First-principles data

| Crystal | Case | Method | N↑ − N↓ in the atom's Voronoi cell [electrons] |
|---|---|---|---|
| monoclinic HfO2 | Zr_Hf–S_O, charge -1, spin 1/2, on the O site with 3 Hf at a mean 2.08 Å, about C1 symmetry, nucleus: Hf with 6 O at 2.04 to 2.34 Å and 1 S at 2.37 Å, 4.47 Å from the atom with the most spin | r²SCAN on HSE06 geometries | 0.004 |